Computed values

formula  case  theory  remark  energy of the heaped or upright form less the flat-lying form [eV]
Ta_3 on O-terminated TiN(111), O filling every site of the next N layer  before reaction with the surface  r2SCAN+rVV10  this method missed its lab check; rests on an intact structure that is metastable against reacting with the surface; an idealized termination  0.23
4-atom Rh cluster on the bare α-Al2O3(0001) surface  before reaction with the surface  rev-vdW-DF2  the same calculation in r2SCAN+rVV10 missed its lab check; the flat form isn't level  0.51
Ta2/MoS2 monolayer, freestanding, with 1 in 16 top S atoms vacant  before reaction with the surface  DFT-PBEsol  the same calculation in r2SCAN+rVV10 missed its lab check; only one of the forms has an atom in the vacancy; rests on an intact structure that is metastable against reacting with the surface; the program warned about an electronic state; the flat form isn't level  4.57